Computed values

We ran vdW-DF-cx on Sc4CdC2S [P-6m2] and found that its density of states within about 0.2 eV of the Fermi energy is 0.615 states/eV per atom.
When LuCd2 [P6/mmm] is calculated with r2SCAN meta-GGA, the density of states within about 0.2 eV of the Fermi energy is 0.573 states/eV per atom, the mean magnitude of the group velocity on the Fermi surface is 6.798 10⁵ m/s, the Drude ħω_p (rms average over x, y and z) is 6.099 eV, the in-plane Drude plasma frequency is 5.456 eV, the unscreened plasma frequency along c is 7.217 eV and the direction-averaged resistivity scaling figure of merit (ρ_0λ) is 10.39 10⁻¹⁶ Ω m².
When AlHf2Ti [P4/mmm] (on the lattice of HgHf2Ti) is calculated with HSE06 hybrid DFT, the density of states within about 0.2 eV of the Fermi energy is 0.739 states/eV per atom and the mean magnitude of the group velocity on the Fermi surface is 4.067 10⁵ m/s.
We ran DFT (PBEsol) on BaAu2Zn2 [I4/mmm] and found that its density of states within about 0.2 eV of the Fermi energy is 0.458 states/eV per atom.
We ran BEEF-vdW on AlZnCu4 [C2/m] (-0.75% biaxial strain in the (100) plane) and found that its density of states within about 0.2 eV of the Fermi energy is 0.276 states/eV per atom, its strain energy E_s is 0.933 meV/atom and its ⟨σ_∥⟩ (tension positive) is -1.381 GPa.
We ran DFT (PBEsol) on Ti2Ta3 [I4/mmm] and found that its density of states within about 0.2 eV of the Fermi energy is 1.912 states/eV per atom, its Voigt–Reuss–Hill shear modulus is 29.40 GPa, its E_VRH is 83.14 GPa, its elastic stiffness c11 is 185.5 GPa, its elastic stiffness c12 is 143.2 GPa and its elastic stiffness c13 is 150.6 GPa.
We ran r2SCAN meta-GGA on AlCa2C4 [I4/mmm] and found that its density of states within about 0.2 eV of the Fermi energy is 0.521 states/eV per atom.
We ran HSE06 hybrid DFT on GePb9 [R3m] (remark: doubtful) and found that its density of states within about 0.2 eV of the Fermi energy is 0.234 states/eV per atom.
We ran MN15-L on ZrMoIr6 [P4/mmm] and found that its density of states within about 0.2 eV of the Fermi energy is 0.374 states/eV per atom.
We ran WC on A15 V3Pt [Pm-3n] (+1.5% uniaxial strain along [110]) and found that its density of states within about 0.2 eV of the Fermi energy is 1.457 states/eV per atom.
When AlB2-type ZrB2 [P6/mmm] (+1% biaxial strain in the (10-10) plane, other dimensions held) is calculated with DFT (PBEsol), the density of states within about 0.2 eV of the Fermi energy is 0.103 states/eV per atom, the strain energy E_s is 3.997 meV/atom and the ⟨σ_∥⟩ (tension positive) is 6.203 GPa.
When Sc2TeS [P63/mmc] (-2.4% biaxial strain in the (0001) plane) is calculated with r2SCAN meta-GGA, the density of states within about 0.2 eV of the Fermi energy is 0.311 states/eV per atom, the strain energy E_s is 11.31 meV/atom and the ⟨σ_∥⟩ (tension positive) is -3.690 GPa.
We ran HISS on PtMo2Ti3 [P4/mmm] (at 6 GPa) and found that its density of states within about 0.2 eV of the Fermi energy is 0.791 states/eV per atom.
We ran r2SCAN meta-GGA on FeLa2MgSe6 [R-3] and found that its density of states within about 0.2 eV of the Fermi energy is 0.291 states/eV per atom, its electron spin polarization in an energy window around E_F is 51.95 % and its maximum atom-resolved spin moment is 3.577 μB.
We ran HSE12s on NiS2 [P-3m1] (on the lattice of NiSe2) and found that its density of states within about 0.2 eV of the Fermi energy is 0.336 states/eV per atom and its mean magnitude of the group velocity on the Fermi surface is 3.163 10⁵ m/s.
When BaNi3 [R-3m] is calculated with DFT (PBEsol), the density of states within about 0.2 eV of the Fermi energy is 0.925 states/eV per atom and the mean magnitude of the group velocity on the Fermi surface is 2.738 10⁵ m/s.
When AuTa5 [C2/m] is calculated with HISS, the density of states within about 0.2 eV of the Fermi energy is 0.511 states/eV per atom.
When AuAgSe2 [C2/m] (on the lattice of AgAuS2) is calculated with r2SCAN+SOC, the density of states within about 0.2 eV of the Fermi energy is 0.118 states/eV per atom.
We ran DFT (PBEsol) on ZnPtMg2 [Fm-3m] and found that its density of states within about 0.2 eV of the Fermi energy is 0.298 states/eV per atom, its mean magnitude of the group velocity on the Fermi surface is 10.87 10⁵ m/s, its Drude ħω_p (rms average over x, y and z) is 7.746 eV, its direction-averaged resistivity scaling figure of merit (ρ_0λ) is 9.348 10⁻¹⁶ Ω m², its in-plane Drude plasma frequency is 7.740 eV and its unscreened plasma frequency along c is 7.699 eV.
We ran DFT (PBEsol) on Ru2TbB2 [I4/mmm] and found that its density of states within about 0.2 eV of the Fermi energy is 1.658 states/eV per atom, its electron spin polarization in an energy window around E_F is -65.23 % and its maximum atom-resolved spin moment is 5.954 μB.
When CrVB2 [Amm2] (at 2.5 GPa) is calculated with r2SCAN meta-GGA, the density of states within about 0.2 eV of the Fermi energy is 0.515 states/eV per atom and the mean magnitude of the group velocity on the Fermi surface is 3.696 10⁵ m/s.
We ran r2SCAN meta-GGA on FeMoHf2 [Fm-3m] and found that its density of states within about 0.2 eV of the Fermi energy is 1.246 states/eV per atom.
When W2V2CN [I-4m2] (on the lattice of Ti2W2CN) is calculated with r2SCAN meta-GGA, the density of states within about 0.2 eV of the Fermi energy is 0.660 states/eV per atom, the Drude ħω_p (rms average over x, y and z) is 3.602 eV, the in-plane Drude plasma frequency is 3.627 eV, the unscreened plasma frequency along c is 3.551 eV, the direction-averaged resistivity scaling figure of merit (ρ_0λ) is 12.23 10⁻¹⁶ Ω m² and the in-plane ρλ product is 12.75 10⁻¹⁶ Ω m².
We ran DFT (PBEsol) on Zr3MgN [Pmmm] (-3.6% uniaxial strain along [100]) and found that its density of states within about 0.2 eV of the Fermi energy is 0.711 states/eV per atom, its strain energy E_s is 14.72 meV/atom and its tension-positive uniaxial stress is -6.620 GPa.
We ran SOGGA on MoW4 [C2/m] and found that its density of states within about 0.2 eV of the Fermi energy is 0.472 states/eV per atom.
When Sr2CaInO [P4/mmm] is calculated with HSE12s (remark: doubtful), the density of states within about 0.2 eV of the Fermi energy is 0.333 states/eV per atom.
When TiRhGa [P63/mmc] is calculated with DFT-LDA, the density of states within about 0.2 eV of the Fermi energy is 0.607 states/eV per atom.
We ran r2SCAN-L on W2NbTa3 [P4/mmm] and found that its density of states within about 0.2 eV of the Fermi energy is 1.003 states/eV per atom.
We ran r2SCAN meta-GGA on NbMo2Se2Te4 [P3m1] and found that its density of states within about 0.2 eV of the Fermi energy is 0.497 states/eV per atom.
When CdZnGe2Bi4 [I-4] (-4.5% biaxial strain in the (001) plane, other dimensions held) is calculated with HSE06 hybrid DFT, the density of states within about 0.2 eV of the Fermi energy is 0.026 states/eV per atom, the strain energy E_s is 42.76 meV/atom and the ⟨σ_∥⟩ (tension positive) is -5.095 GPa.
We ran HSE06 hybrid DFT on TaNb2Pd3 [P4/mmm] and found that its density of states within about 0.2 eV of the Fermi energy is 0.631 states/eV per atom.
When CaZnAgIn [F-43m] (on the lattice of CaAuAgIn) is calculated with MS1, the density of states within about 0.2 eV of the Fermi energy is 0.317 states/eV per atom and the mean magnitude of the group velocity on the Fermi surface is 9.441 10⁵ m/s.